With PBEsol on HSE06 geometries, we obtain for vanadium at the Si position in 4H-carborundum (4H polytype, charge 0, spin 1/2, on the quasi-cubic site of Si, about Cs symmetry, nucleus: C with 3 Si at 1.87 to 1.88 Å and 1 V at 1.99 Å, 1.99 Å from the atom with the most spin) (remark: a mean over unlike nuclei or directions; not a gapped ground state in this method) an isotropic ¹³C hyperfine coupling a of -15.9 MHz, an axial ¹³C hyperfine coupling b (A∥ = a + 2b) of -0.76 MHz and a net spin on the atom (in its Voronoi cell) of -0.002 electrons.

With DD-PBE0 on HSE06 geometries, we obtain for the Li_C defect in cubic diamond (carbon) (charge 0, spin 3/2, about C3v symmetry, nucleus: C with 4 C at 1.53 to 1.55 Å, 2.33 Å from the atom with the most spin, mean of 3 alike) an isotropic ¹³C hyperfine coupling a of 10.8 MHz, an axial ¹³C hyperfine coupling b (A∥ = a + 2b) of 2.07 MHz and a net spin on the atom (in its Voronoi cell) of 0.044 electrons.